Computed values

- PtCoSi₂ (space group P2₁): PBEsol+DMFT largest long-lived d-shell local moment in the paramagnetic state 0.099 μ_B, max. instantaneous d moment 1.325 μ_B, quasiparticle mass enhancement factor m*/m_b 1.169
- nickel disulphide (space group P3̄m1): r2SCAN+D3(BJ) ρ_calc 4.384 g/cm³, ⟨d_NN⟩ 2.250 angstrom, length of lattice vector a 3.345 angstrom, average S-site bond length (3 nearest neighbors) 2.250 angstrom; vs measured: NiS2 (vaesite, Pa-3): density = 4.435 g/cm³ (298 K, X-ray cell volume)
- BaPtGe₃ (space group I4mm): PBEsol average DOS within approximately ±0.2 eV of the Fermi level 0.331 states/eV per atom
- K₃YNb₂O₈ (space group P3̄m1): DD-r2SCANH calculated VBM–CBM gap 7.8 eV